Compound	Space group	Method	K0 [GPa]
RaAg2SiSe4	I222	r2SCAN+rVV10	39